{"compound": "rearranged F-containing amorphous HfO₂ after adsorption of 6.7 HF/nm²", "system": "1.20 nm² surface cell", "method": "r2SCAN+rVV10", "remark": "a rebuilt layer, which a real surface needn't reach; one patch of a glass that a learned potential made", "mean Bader charge before the modification (surface O bonded to 1 H of the added atoms) [e]": -1.34, "mean Bader charge after the modification (surface O bonded to 1 H of the added atoms) [e]": -1.30, "mean length of the intact back bonds to Hf before the modification (surface O bonded to 1 H of the added atoms) [Å]": 2.098, "mean length of the intact back bonds to Hf after the modification (surface O bonded to 1 H of the added atoms) [Å]": 2.111}